Relaxed structures from a DFT study of interstitial Na at the Si core of the basal 90° Shockley partial in SiC (P63mc)

They can include metastable forms and reference structures, such as a clean host or a free molecule. Learned potentials proposed many of the starting structures, and made any amorphous part.

The defect in the dipole's cell (C448NaSi448, charge +2, net moment 1 μB), relaxed in r2SCAN:
897
Lattice="19.5304 -20.1947 -1.4829 17.7455 20.1947 1.5496 0 0 12.3107" pbc="T T T"
C 7.011 -2.98 -0.081
Si 5.335 -2.254 -0.097
C 19.117 -17.966 -0.011
Si 20.918 -17.343 -0.02
C 15.697 -15.418 0.002
C 20.994 -15.45 0
Si 17.476 -14.793 0.005
Si 22.787 -14.828 0.002
C 17.504 -12.903 0.02
C 22.819 -12.923 0.025
Si 15.743 -12.268 0.022
Si 21.047 -12.287 0.025
Si 26.393 -12.322 0.046
C 10.43 -10.417 0.024
C 15.737 -10.392 0.037
C 21.052 -10.392 0.04
C 26.4 -10.403 0.05
Si 13.964 -9.773 0.036
Si 19.273 -9.758 0.042
Si 24.619 -9.758 0.046
C 8.647 -7.954 0.005
Si 10.418 -7.355 0.038
C 31.819 -5.327 0.047
Si 6.934 -4.853 -0.031
Si 28.178 -4.614 0.035
C 33.755 -2.811 0.022
C 28.187 -2.621 0.002
Si 32.003 -2.16 0.03
C 13.938 -7.897 0.052
C 19.246 -7.863 0.057
C 24.612 -7.838 0.056
C 29.976 -7.837 0.054
Si 15.692 -7.255 0.059
Si 21.015 -7.235 0.06
Si 26.396 -7.199 0.058
C 10.41 -5.508 0.062
C 15.638 -5.373 0.081
C 20.958 -5.342 0.076
C 26.378 -5.269 0.066
Si 12.135 -4.817 0.083
Si 17.383 -4.726 0.082
Si 22.722 -4.704 0.079
C 12.081 -2.933 0.129
C 17.269 -2.834 0.101
C 22.601 -2.804 0.101
Si 15.473 -2.217 0.115
Si 20.772 -2.19 0.098
Si 26.216 -2.1 0.094
C 15.25 -0.332 0.142
C 20.575 -0.304 0.107
Si 18.76 0.325 0.109
Si 10.318 -2.407 0.156
C 25.818 -0.227 0.249
Si 13.423 0.28 0.192
Si 24.006 0.376 0.151
C 9.896 -0.574 0.453
C 8.311 -0.56 1.104
C 29.536 -0.197 1.338
Si 7.89 -2.392 1.444
C 2.939 -0.319 1.431
Si 4.768 0.292 1.376
C 4.948 2.182 1.438
Si 6.787 2.765 1.442
Si 18.26 -17.326 1.527
C 23.666 -15.473 1.536
C 18.336 -15.437 1.541
Si 14.844 -14.768 1.544
Si 20.122 -14.809 1.541
Si 7.766 -7.35 1.538
C 7.778 -5.496 1.522
C 4.438 -2.876 1.454
Si 2.716 -2.213 1.463
Si 29.195 -2.08 1.523
C 34.893 -0.287 1.547
Si 36.702 0.338 1.535
Si 31.419 0.411 1.493
C 31.59 2.285 1.528
Si 33.38 2.895 1.538
Si 28.186 3.012 1.517
C 6.827 4.674 1.496
C 28.189 4.854 1.543
Si 29.959 5.456 1.55
Si 10.433 10.426 1.545
C 15.798 12.314 1.536
C 21.099 12.284 1.537
Si 17.585 12.933 1.533
Si 22.871 12.887 1.536
Si 12.246 12.962 1.538
C 17.643 14.827 1.515
C 22.907 14.763 1.515
Si 14.109 15.481 1.519
Si 19.437 15.452 1.508
C 19.557 17.349 1.48
Si 17.819 17.997 1.489
C 14.86 -12.89 1.558
C 20.155 -12.912 1.56
C 25.492 -12.949 1.577
Si 13.096 -12.265 1.558
Si 18.389 -12.278 1.562
Si 23.717 -12.3 1.568
C 13.089 -10.403 1.571
C 18.389 -10.391 1.577
C 23.725 -10.393 1.581
Si 11.313 -9.804 1.567
Si 16.614 -9.76 1.578
Si 21.942 -9.758 1.581
Si 27.292 -9.76 1.591
C 11.3 -7.945 1.577
C 16.584 -7.872 1.595
C 21.924 -7.853 1.595
C 27.295 -7.828 1.594
Si 13.051 -7.294 1.592
Si 18.346 -7.242 1.598
Si 23.701 -7.22 1.597
Si 29.08 -7.19 1.589
C 13.015 -5.423 1.617
C 18.286 -5.354 1.616
C 23.658 -5.315 1.61
C 29.091 -5.247 1.577
Si 9.54 -4.917 1.602
Si 14.746 -4.749 1.624
Si 20.041 -4.717 1.617
Si 25.436 -4.664 1.611
Si 30.923 -4.669 1.576
C 19.919 -2.823 1.633
C 25.349 -2.754 1.629
C 30.993 -2.754 1.556
Si 18.111 -2.201 1.639
Si 23.468 -2.169 1.636
Si 34.681 -2.183 1.559
C 17.913 -0.315 1.649
C 10.513 2.085 1.648
C 15.938 2.204 1.64
C 21.248 2.23 1.624
C 26.443 2.383 1.607
Si 12.305 2.77 1.644
Si 17.697 2.841 1.626
Si 22.978 2.886 1.618
C 12.24 4.673 1.601
C 17.617 4.728 1.601
C 22.925 4.763 1.594
Si 8.633 5.283 1.561
Si 14.023 5.332 1.598
Si 19.379 5.368 1.594
Si 24.662 5.444 1.584
C 8.64 7.216 1.554
C 13.995 7.241 1.576
C 19.342 7.259 1.576
C 24.645 7.304 1.572
C 29.958 7.32 1.566
Si 12.208 7.862 1.568
Si 17.559 7.882 1.574
Si 22.869 7.899 1.572
Si 28.184 7.924 1.565
C 12.21 9.778 1.551
C 17.551 9.774 1.557
C 22.857 9.767 1.56
Si 15.777 10.409 1.552
Si 21.088 10.399 1.555
Si 26.397 10.38 1.564
C 9.557 -3.088 1.666
C 14.646 -2.858 1.653
Si 12.863 -2.258 1.677
C 23.206 -0.285 1.676
Si 16.098 0.311 1.67
Si 21.396 0.34 1.652
C 12.575 -0.376 1.759
Si 26.538 0.557 1.784
Si 10.704 0.186 1.891
Si 7.497 0.206 2.751
C 5.626 -0.361 2.884
Si 28.899 0.553 2.906
Si 6.935 -4.853 3.047
C 7.012 -2.981 2.996
Si 5.336 -2.254 2.98
Si 2.083 0.322 2.978
C 7.692 2.104 2.971
C 2.252 2.213 2.995
Si 4.068 2.825 2.985
Si 5.938 5.329 3.037
Si 22.071 15.422 3.046
C 16.899 17.366 3.035
C 19.115 -17.964 3.061
Si 20.917 -17.343 3.054
C 15.697 -15.415 3.081
C 20.994 -15.45 3.075
Si 17.477 -14.792 3.083
Si 22.787 -14.828 3.078
C 17.505 -12.901 3.099
C 22.82 -12.923 3.101
Si 15.743 -12.267 3.099
Si 21.048 -12.286 3.1
Si 26.393 -12.322 3.123
C 10.429 -10.417 3.103
C 15.737 -10.391 3.113
C 21.052 -10.391 3.116
C 26.399 -10.403 3.126
Si 13.964 -9.773 3.113
Si 19.273 -9.757 3.117
Si 24.618 -9.757 3.123
C 8.647 -7.953 3.083
C 13.938 -7.898 3.129
C 19.246 -7.862 3.133
C 24.611 -7.838 3.134
C 29.973 -7.833 3.128
Si 10.418 -7.355 3.115
Si 15.692 -7.255 3.136
Si 21.015 -7.235 3.136
Si 26.394 -7.197 3.134
C 10.41 -5.508 3.139
C 26.375 -5.271 3.14
C 31.807 -5.313 3.119
Si 28.172 -4.605 3.112
C 33.725 -2.802 3.096
C 28.16 -2.623 3.08
Si 31.957 -2.151 3.094
C 32.205 -0.255 3.054
Si 34.034 0.361 3.068
C 34.211 2.247 3.076
C 29.007 2.38 3.059
Si 9.549 2.691 3.139
Si 30.784 2.955 3.075
C 9.533 4.625 3.118
C 14.938 4.712 3.142
C 20.278 4.739 3.137
C 25.551 4.835 3.117
C 30.816 4.818 3.089
Si 11.324 5.295 3.131
Si 16.71 5.356 3.136
Si 22.029 5.386 3.131
Si 27.308 5.466 3.092
C 11.315 7.22 3.109
C 16.674 7.254 3.116
C 21.999 7.268 3.114
C 27.301 7.321 3.101
Si 9.534 7.858 3.094
Si 14.887 7.874 3.112
Si 20.22 7.886 3.112
Si 25.523 7.914 3.109
C 9.538 9.782 3.083
C 14.884 9.775 3.095
C 20.208 9.768 3.096
C 25.513 9.77 3.104
Si 13.108 10.413 3.09
Si 18.438 10.406 3.093
Si 23.738 10.386 3.097
C 13.128 12.327 3.078
C 18.456 12.302 3.075
C 23.739 12.258 3.08
Si 14.922 12.945 3.075
Si 20.234 12.919 3.072
C 14.976 14.845 3.062
C 20.288 14.808 3.052
Si 16.782 15.467 3.054
C 15.638 -5.373 3.158
C 20.958 -5.342 3.151
Si 12.135 -4.817 3.16
Si 17.383 -4.726 3.159
Si 22.722 -4.704 3.151
C 12.081 -2.933 3.206
C 17.269 -2.834 3.178
C 22.602 -2.808 3.165
Si 10.318 -2.407 3.233
Si 15.473 -2.217 3.193
Si 20.771 -2.191 3.17
Si 26.225 -2.111 3.17
C 15.251 -0.332 3.219
C 20.557 -0.306 3.182
Si 18.753 0.325 3.185
Si 24.016 0.381 3.214
C 13.246 2.172 3.194
C 18.603 2.217 3.168
C 23.868 2.263 3.158
Si 15.018 2.82 3.176
Si 20.35 2.856 3.16
Si 25.564 2.987 3.154
C 25.874 -0.231 3.294
Si 13.424 0.28 3.27
C 9.897 -0.574 3.53
C 8.312 -0.56 4.181
C 4.439 -2.876 4.531
Si 7.89 -2.392 4.521
Si 2.718 -2.213 4.539
C 2.939 -0.318 4.503
C 29.599 -0.225 4.475
Si 4.768 0.292 4.451
C 4.947 2.183 4.514
Si 6.787 2.765 4.519
Si 18.274 -17.32 4.602
C 23.666 -15.472 4.613
C 18.345 -15.43 4.617
Si 14.851 -14.758 4.624
Si 20.127 -14.806 4.617
C 14.863 -12.882 4.637
C 20.159 -12.909 4.636
Si 13.097 -12.262 4.636
Si 18.394 -12.271 4.637
Si 23.717 -12.3 4.645
C 13.089 -10.401 4.648
Si 11.313 -9.803 4.645
Si 7.766 -7.35 4.616
C 7.778 -5.496 4.6
C 29.086 -5.256 4.649
C 30.98 -2.755 4.641
Si 34.653 -2.176 4.636
Si 29.184 -2.097 4.599
C 34.853 -0.28 4.617
Si 36.685 0.341 4.608
Si 31.401 0.408 4.594
C 31.595 2.285 4.608
Si 33.38 2.897 4.617
Si 28.169 3.024 4.62
C 6.827 4.674 4.574
C 28.188 4.863 4.626
Si 8.633 5.283 4.639
Si 29.957 5.461 4.632
C 8.64 7.216 4.632
C 29.958 7.323 4.644
Si 12.207 7.862 4.647
Si 28.183 7.924 4.644
C 12.209 9.779 4.631
C 17.551 9.774 4.635
C 22.858 9.764 4.637
Si 10.432 10.428 4.62
Si 15.777 10.41 4.632
Si 21.089 10.398 4.632
Si 26.398 10.381 4.642
C 15.798 12.316 4.617
C 21.1 12.283 4.614
Si 17.585 12.934 4.613
Si 22.872 12.887 4.614
Si 12.241 12.971 4.613
C 17.641 14.829 4.597
C 22.908 14.762 4.592
Si 14.097 15.489 4.596
Si 19.436 15.453 4.587
C 19.553 17.351 4.561
Si 17.812 17.998 4.57
C 18.009 19.894 4.554
C 25.492 -12.949 4.654
C 18.391 -10.386 4.652
C 23.724 -10.394 4.657
Si 16.615 -9.757 4.654
Si 21.941 -9.759 4.658
Si 27.291 -9.76 4.668
C 11.3 -7.944 4.655
C 16.585 -7.87 4.672
C 21.92 -7.855 4.672
C 27.292 -7.83 4.671
Si 13.051 -7.294 4.67
Si 18.346 -7.241 4.675
Si 23.696 -7.225 4.674
Si 29.078 -7.191 4.662
C 13.015 -5.422 4.695
C 18.287 -5.354 4.693
C 23.649 -5.323 4.685
Si 9.54 -4.917 4.679
Si 14.746 -4.749 4.702
Si 20.042 -4.717 4.694
Si 25.423 -4.674 4.679
Si 30.916 -4.663 4.656
C 9.557 -3.088 4.744
C 14.647 -2.857 4.731
C 19.922 -2.823 4.709
C 25.315 -2.771 4.683
Si 18.112 -2.201 4.717
Si 23.456 -2.171 4.7
C 17.912 -0.315 4.729
C 23.192 -0.288 4.728
Si 16.098 0.311 4.749
Si 21.39 0.34 4.716
C 10.513 2.085 4.725
C 15.937 2.204 4.718
C 21.247 2.229 4.7
C 26.421 2.407 4.683
Si 12.305 2.769 4.721
Si 17.696 2.84 4.704
Si 22.981 2.882 4.7
C 12.24 4.673 4.679
C 17.616 4.728 4.679
C 22.925 4.76 4.672
Si 14.022 5.332 4.676
Si 19.378 5.368 4.673
Si 24.667 5.429 4.666
C 13.995 7.241 4.654
C 19.341 7.259 4.654
C 24.648 7.295 4.651
Si 17.559 7.882 4.652
Si 22.871 7.895 4.651
Si 12.863 -2.258 4.755
C 12.576 -0.376 4.837
Si 26.554 0.562 4.868
Si 10.705 0.186 4.969
Si 7.497 0.206 5.829
Si 28.67 0.556 5.875
C 5.624 -0.361 5.961
Si 2.085 0.324 6.049
C 7.691 2.104 6.048
C 19.126 -17.96 6.139
Si 20.923 -17.34 6.132
Si 6.935 -4.853 6.125
C 7.012 -2.98 6.074
C 28.088 -2.684 6.115
Si 5.336 -2.254 6.057
C 2.253 2.215 6.07
C 29.036 2.366 6.134
Si 4.068 2.826 6.061
Si 5.938 5.329 6.114
Si 20.235 12.919 6.149
C 20.289 14.808 6.129
C 14.965 14.854 6.141
Si 22.072 15.422 6.123
Si 16.774 15.471 6.132
C 16.881 17.373 6.114
C 15.733 -15.37 6.161
C 20.997 -15.446 6.153
Si 17.499 -14.768 6.16
Si 22.789 -14.827 6.156
C 17.516 -12.885 6.176
C 22.821 -12.922 6.179
Si 15.749 -12.26 6.176
Si 21.05 -12.285 6.179
Si 26.392 -12.322 6.2
C 10.429 -10.415 6.18
C 15.739 -10.386 6.19
C 21.052 -10.391 6.194
C 26.398 -10.403 6.204
Si 13.964 -9.771 6.191
Si 19.273 -9.757 6.196
Si 24.616 -9.761 6.201
C 8.647 -7.952 6.161
C 13.939 -7.896 6.207
C 19.244 -7.862 6.211
C 24.604 -7.845 6.211
C 29.971 -7.831 6.205
Si 10.418 -7.354 6.193
Si 15.692 -7.254 6.214
Si 21.014 -7.236 6.214
Si 26.386 -7.206 6.21
C 10.41 -5.508 6.217
C 15.639 -5.372 6.236
C 20.956 -5.343 6.229
C 26.357 -5.286 6.213
C 31.792 -5.288 6.208
Si 12.135 -4.817 6.238
Si 17.384 -4.726 6.237
Si 22.72 -4.706 6.229
Si 28.147 -4.629 6.173
C 22.599 -2.807 6.241
C 33.696 -2.783 6.184
Si 20.771 -2.19 6.247
Si 26.163 -2.118 6.213
Si 31.916 -2.112 6.189
C 32.167 -0.216 6.178
Si 34.036 0.378 6.16
C 18.603 2.216 6.245
C 23.866 2.256 6.241
C 34.231 2.261 6.153
Si 9.549 2.691 6.217
Si 20.35 2.854 6.237
Si 25.574 2.962 6.232
Si 30.801 2.962 6.153
C 9.533 4.625 6.196
C 14.938 4.712 6.22
C 20.277 4.738 6.215
C 25.554 4.82 6.209
C 30.821 4.827 6.166
Si 11.324 5.295 6.209
Si 16.709 5.356 6.214
Si 22.029 5.385 6.209
Si 27.307 5.464 6.175
C 11.314 7.219 6.187
C 16.673 7.255 6.193
C 21.998 7.267 6.192
C 27.3 7.32 6.181
Si 9.534 7.859 6.171
Si 14.885 7.875 6.19
Si 20.22 7.886 6.19
Si 25.523 7.913 6.187
C 9.538 9.784 6.16
C 14.882 9.777 6.172
C 20.209 9.768 6.174
C 25.513 9.77 6.182
Si 13.105 10.419 6.169
Si 18.439 10.406 6.17
Si 23.738 10.386 6.174
C 13.122 12.34 6.158
C 18.458 12.302 6.153
C 23.739 12.257 6.158
Si 14.918 12.951 6.153
C 12.081 -2.933 6.284
C 17.271 -2.834 6.256
Si 10.318 -2.407 6.311
Si 15.474 -2.217 6.271
C 15.252 -0.332 6.298
C 20.568 -0.305 6.261
C 25.732 -0.26 6.309
Si 13.424 0.28 6.348
Si 18.757 0.325 6.264
Si 23.983 0.362 6.279
C 13.246 2.172 6.272
Si 15.018 2.82 6.254
C 9.897 -0.574 6.608
C 8.311 -0.559 7.259
Si 4.766 0.292 7.528
C 4.438 -2.876 7.608
Si 7.89 -2.392 7.599
Si 2.717 -2.213 7.615
C 2.936 -0.317 7.579
C 28.431 -0.214 7.589
C 4.947 2.183 7.591
Si 6.786 2.766 7.597
C 19.554 17.351 7.634
Si 17.814 18 7.641
C 18.016 19.896 7.618
Si 18.288 -17.314 7.686
C 23.667 -15.471 7.692
C 18.352 -15.426 7.697
Si 20.132 -14.803 7.698
Si 14.867 -14.738 7.701
C 14.87 -12.869 7.715
C 20.161 -12.907 7.716
C 25.493 -12.949 7.733
Si 13.099 -12.259 7.714
Si 18.396 -12.27 7.719
Si 23.717 -12.301 7.724
C 13.089 -10.399 7.726
C 18.391 -10.385 7.734
C 23.723 -10.396 7.737
Si 11.313 -9.802 7.722
Si 16.615 -9.757 7.734
Si 21.94 -9.761 7.737
Si 27.29 -9.761 7.746
C 11.3 -7.943 7.732
C 27.289 -7.831 7.749
Si 7.766 -7.349 7.694
Si 13.051 -7.294 7.747
Si 29.075 -7.191 7.739
C 7.778 -5.495 7.678
C 29.069 -5.255 7.726
Si 30.877 -4.621 7.734
C 30.882 -2.633 7.725
Si 34.675 -2.173 7.702
Si 28.943 -2.096 7.67
C 34.906 -0.278 7.676
Si 36.71 0.343 7.675
C 31.697 2.417 7.693
Si 28.196 3.002 7.682
Si 33.448 2.958 7.697
C 6.827 4.674 7.651
C 22.924 4.759 7.749
C 28.191 4.851 7.702
Si 8.632 5.284 7.716
Si 24.665 5.431 7.739
Si 29.959 5.465 7.707
C 8.64 7.216 7.71
C 13.994 7.241 7.731
C 19.341 7.259 7.731
C 24.646 7.297 7.728
C 29.958 7.327 7.722
Si 12.207 7.862 7.724
Si 17.559 7.882 7.729
Si 22.87 7.896 7.728
Si 28.183 7.926 7.721
C 12.208 9.778 7.707
C 17.551 9.774 7.712
C 22.858 9.765 7.715
Si 10.431 10.43 7.698
Si 15.777 10.41 7.707
Si 21.089 10.398 7.71
Si 26.398 10.382 7.72
C 15.799 12.315 7.691
C 21.1 12.283 7.692
Si 17.585 12.934 7.688
Si 22.872 12.887 7.692
Si 12.234 12.983 7.695
C 17.643 14.829 7.67
C 22.908 14.763 7.67
Si 14.085 15.503 7.677
Si 19.436 15.453 7.663
C 16.585 -7.87 7.75
C 21.918 -7.857 7.751
Si 18.346 -7.241 7.754
Si 23.693 -7.229 7.753
C 13.015 -5.422 7.773
C 18.287 -5.354 7.772
C 23.645 -5.327 7.765
Si 9.54 -4.917 7.757
Si 14.747 -4.749 7.779
Si 20.042 -4.717 7.772
Si 25.42 -4.692 7.758
C 9.557 -3.088 7.822
C 14.647 -2.858 7.809
C 19.924 -2.822 7.788
C 25.3 -2.783 7.762
Si 12.863 -2.259 7.832
Si 18.114 -2.201 7.795
Si 23.439 -2.169 7.783
C 17.916 -0.315 7.808
C 23.195 -0.288 7.825
Si 16.1 0.311 7.827
Si 21.396 0.338 7.806
Si 26.595 0.428 7.784
Si 31.591 0.564 7.787
C 10.513 2.085 7.803
C 15.938 2.204 7.796
C 21.246 2.228 7.78
C 26.482 2.308 7.752
Si 12.305 2.769 7.799
Si 17.697 2.84 7.782
Si 22.978 2.88 7.771
C 12.24 4.673 7.756
C 17.616 4.728 7.757
Si 14.022 5.332 7.754
Si 19.378 5.368 7.75
C 12.576 -0.376 7.914
Si 10.704 0.185 8.046
Si 29.573 0.66 8.799
Si 7.496 0.206 8.906
C 5.623 -0.361 9.038
Si 5.335 -2.254 9.135
Si 2.087 0.324 9.129
C 7.691 2.104 9.126
Si 4.069 2.826 9.14
C 19.129 -17.963 9.224
Si 20.925 -17.34 9.215
C 15.711 -15.407 9.236
C 20.998 -15.447 9.234
Si 17.487 -14.786 9.238
Si 22.79 -14.827 9.236
C 8.646 -7.952 9.238
Si 6.934 -4.853 9.202
C 7.011 -2.98 9.151
C 33.738 -2.806 9.238
Si 31.987 -2.116 9.237
Si 34.14 0.367 9.24
C 2.255 2.215 9.15
C 34.257 2.262 9.235
C 29.081 2.405 9.193
Si 30.839 3.032 9.234
Si 5.939 5.329 9.192
Si 27.31 5.464 9.243
Si 9.534 7.859 9.249
C 9.537 9.784 9.237
C 14.883 9.776 9.249
Si 13.106 10.416 9.242
Si 18.439 10.406 9.247
C 13.125 12.333 9.227
C 18.457 12.302 9.229
C 23.739 12.257 9.235
Si 14.92 12.949 9.225
Si 20.235 12.919 9.226
C 14.972 14.85 9.208
C 20.289 14.808 9.206
Si 22.071 15.422 9.2
Si 16.779 15.469 9.205
C 16.895 17.369 9.183
C 17.509 -12.897 9.253
C 22.821 -12.922 9.259
Si 15.748 -12.26 9.257
Si 21.049 -12.285 9.259
Si 26.392 -12.322 9.279
C 10.429 -10.414 9.257
C 15.739 -10.387 9.271
C 21.052 -10.391 9.274
C 26.398 -10.403 9.283
Si 13.964 -9.771 9.269
Si 19.273 -9.757 9.276
Si 24.616 -9.762 9.279
C 13.939 -7.896 9.285
C 19.245 -7.862 9.291
C 24.604 -7.845 9.29
C 29.972 -7.831 9.281
Si 10.418 -7.354 9.271
Si 15.692 -7.254 9.292
Si 21.014 -7.236 9.293
Si 26.385 -7.208 9.291
C 10.41 -5.508 9.295
C 15.639 -5.372 9.314
C 20.957 -5.343 9.308
C 26.359 -5.286 9.301
C 31.804 -5.301 9.253
Si 12.135 -4.817 9.316
Si 17.384 -4.726 9.315
Si 22.721 -4.707 9.31
Si 28.161 -4.655 9.28
C 17.271 -2.834 9.334
C 22.603 -2.807 9.33
C 28.133 -2.748 9.284
Si 15.474 -2.217 9.349
Si 20.772 -2.191 9.33
Si 26.087 -2.191 9.325
C 20.568 -0.306 9.345
C 32.397 -0.247 9.251
Si 18.758 0.325 9.345
C 18.604 2.216 9.324
C 23.874 2.259 9.309
Si 9.549 2.691 9.294
Si 15.018 2.82 9.331
Si 20.351 2.854 9.315
Si 25.584 2.95 9.279
C 9.533 4.625 9.273
C 14.938 4.712 9.298
C 20.278 4.738 9.293
C 25.559 4.811 9.265
C 30.84 4.871 9.252
Si 11.324 5.295 9.286
Si 16.709 5.356 9.292
Si 22.029 5.384 9.285
C 11.314 7.22 9.264
C 16.673 7.254 9.271
C 21.998 7.266 9.269
C 27.3 7.321 9.256
Si 14.886 7.874 9.267
Si 20.22 7.886 9.267
Si 25.524 7.913 9.262
C 20.209 9.768 9.252
C 25.513 9.77 9.259
Si 23.739 10.386 9.252
C 12.081 -2.933 9.362
Si 10.318 -2.407 9.389
C 15.252 -0.332 9.375
C 25.855 -0.215 9.42
Si 13.424 0.28 9.426
Si 24.035 0.377 9.354
C 13.246 2.172 9.35
Na 27.895 -0.652 9.736
C 9.896 -0.574 9.686
C 8.31 -0.559 10.337
C 29.803 -0.217 10.558
Si 4.767 0.292 10.607
C 4.438 -2.876 10.686
Si 7.889 -2.392 10.677
Si 2.717 -2.213 10.694
C 2.937 -0.317 10.66
C 4.947 2.183 10.67
Si 6.786 2.766 10.675
Si 28.201 3.017 10.745
C 6.827 4.674 10.729
C 17.643 14.827 10.746
C 22.908 14.763 10.747
Si 14.102 15.49 10.743
Si 19.437 15.453 10.74
C 19.556 17.351 10.711
Si 17.817 17.999 10.718
C 18.017 19.896 10.7
Si 18.272 -17.323 10.764
C 23.667 -15.472 10.771
C 18.342 -15.434 10.775
Si 14.849 -14.763 10.775
Si 20.126 -14.808 10.775
C 14.863 -12.886 10.79
C 20.158 -12.91 10.793
C 25.493 -12.949 10.811
Si 13.098 -12.261 10.793
Si 18.391 -12.276 10.796
Si 23.717 -12.3 10.803
C 13.09 -10.4 10.805
C 18.39 -10.39 10.811
C 23.724 -10.395 10.816
Si 11.313 -9.803 10.8
Si 16.615 -9.758 10.813
Si 21.941 -9.76 10.815
Si 27.292 -9.761 10.824
C 11.3 -7.944 10.81
C 16.585 -7.871 10.829
C 21.92 -7.856 10.829
C 27.294 -7.83 10.828
Si 7.766 -7.35 10.771
Si 13.051 -7.294 10.825
Si 18.346 -7.241 10.832
Si 23.696 -7.227 10.831
Si 29.084 -7.198 10.826
C 7.778 -5.496 10.756
C 23.648 -5.324 10.846
C 29.102 -5.264 10.817
Si 9.54 -4.917 10.835
Si 30.95 -4.699 10.811
C 31.078 -2.801 10.8
Si 29.336 -2.189 10.792
Si 34.684 -2.18 10.783
C 34.929 -0.285 10.789
Si 36.723 0.34 10.773
Si 31.547 0.398 10.755
C 31.633 2.295 10.761
C 26.436 2.43 10.846
Si 22.985 2.882 10.846
Si 33.409 2.906 10.772
C 12.24 4.673 10.834
C 17.616 4.728 10.834
C 22.927 4.759 10.825
C 28.196 4.861 10.771
Si 8.633 5.284 10.794
Si 14.022 5.333 10.831
Si 19.378 5.368 10.828
Si 24.669 5.427 10.807
Si 29.961 5.475 10.789
C 8.64 7.216 10.787
C 13.995 7.241 10.809
C 19.341 7.259 10.809
C 24.649 7.293 10.801
C 29.958 7.333 10.803
Si 12.207 7.862 10.801
Si 17.559 7.882 10.807
Si 22.871 7.894 10.804
Si 28.183 7.928 10.798
C 12.208 9.778 10.783
C 17.551 9.774 10.789
C 22.859 9.764 10.792
Si 10.431 10.429 10.775
Si 15.777 10.41 10.784
Si 21.09 10.397 10.787
Si 26.397 10.382 10.797
C 15.799 12.315 10.767
C 21.1 12.283 10.769
Si 17.585 12.933 10.764
Si 22.872 12.887 10.769
Si 12.239 12.975 10.756
C 13.015 -5.423 10.85
C 18.287 -5.354 10.85
Si 14.746 -4.749 10.857
Si 20.042 -4.717 10.851
Si 25.422 -4.685 10.853
C 9.556 -3.088 10.899
C 14.647 -2.858 10.886
C 19.923 -2.823 10.868
C 25.302 -2.775 10.89
Si 12.863 -2.259 10.91
Si 18.113 -2.201 10.874
Si 23.447 -2.169 10.878
C 17.915 -0.316 10.886
C 23.23 -0.283 10.897
Si 16.099 0.311 10.905
Si 21.408 0.34 10.879
C 10.513 2.085 10.88
C 15.938 2.204 10.874
C 21.253 2.229 10.855
Si 12.305 2.769 10.877
Si 17.697 2.84 10.86
C 12.576 -0.376 10.992
Si 10.704 0.186 11.124
Si 26.53 0.63 11.109
Si 7.496 0.206 11.984
Si 28.873 0.553 11.993
C 5.623 -0.361 12.117
Si 2.091 0.322 12.213
C 7.691 2.104 12.204
C 2.256 2.214 12.231
Si 4.07 2.826 12.219
C 32.273 -0.266 12.315
Si 34.082 0.36 12.318
C 34.227 2.248 12.315
C 29.031 2.385 12.268
Si 30.793 2.959 12.294
C 30.824 4.823 12.319
Si 5.939 5.329 12.27
Si 27.312 5.466 12.321
C 11.314 7.22 12.342
C 16.673 7.255 12.349
C 21.999 7.267 12.346
C 27.301 7.321 12.334
Si 9.534 7.859 12.327
Si 14.886 7.874 12.345
Si 20.22 7.886 12.345
Si 25.523 7.912 12.339
C 9.539 9.784 12.315
C 14.883 9.776 12.326
C 20.209 9.768 12.329
C 25.513 9.77 12.336
Si 13.106 10.416 12.319
Si 18.439 10.406 12.325
Si 23.738 10.386 12.329
C 13.124 12.335 12.303
C 18.457 12.302 12.307
C 23.739 12.257 12.313
Si 14.92 12.946 12.303
Si 20.235 12.919 12.304
C 14.973 14.846 12.287
C 20.288 14.808 12.283
Si 22.071 15.422 12.278
Si 16.782 15.466 12.282
C 16.901 17.364 12.262
C 13.246 2.172 12.427
C 18.606 2.217 12.401
C 23.871 2.263 12.395
Si 9.549 2.691 12.372
Si 15.018 2.82 12.409
Si 20.353 2.855 12.391
Si 25.563 3 12.383
C 9.533 4.625 12.351
C 14.938 4.712 12.375
C 20.279 4.738 12.369
C 25.551 4.841 12.359
Si 11.324 5.295 12.364
Si 16.709 5.356 12.369
Si 22.03 5.385 12.362
C 18.027 19.893 13.79
